Computed values

DFT (r2SCAN) run on NiIr3 (I4/mmm) finished: density = 19.65 g/cc, energy above the lowest-energy combination of other phases = 17 meV atom⁻¹, cohesive energy of the solid = 6.47 eV atom⁻¹, D(E_F) = 1.00 per eV per atom
DFT (r2SCAN) run on LiV2N3 (Cmcm) finished: density = 4.12 g/cc, energy above the lowest-energy combination of other phases = 9 meV atom⁻¹, cohesive energy of the solid = 5.35 eV atom⁻¹, D(E_F) = 0.39 per eV per atom